Calculated properties

Crystal  System  Method  Remark  Result
V_O + H near the interface of a-SiO2 on a-InGaZnO4 (model 2)  6.6 Å into the a-InGaZnO4 from interface 1  DFT-HSE06  one site in one model; one charge is only metastable; the glass itself may hold the carrier; the passivant doesn't stay bonded at the defect; includes a wider rearrangement of the stack; its depth differs with its charge; this method missed its lab check  +3/+1 CTL referenced to the VBM of amorphous InGaZnO4 2.90 eV
O vacancy near the amorphous Al2O3/amorphous InGaZnO4 interface  0.4 Å into the a-Al2O3 from interface 2  DFT-HSE06  one site in one model; one charge is only metastable; includes a wider rearrangement of the stack; an unsure charge correction; a lower structure may be missing; this method missed its lab check  +2/+1 CTL referenced to the VBM of amorphous InGaZnO4 4.07 eV; +2/0 CTL referenced to the VBM of amorphous InGaZnO4 3.28 eV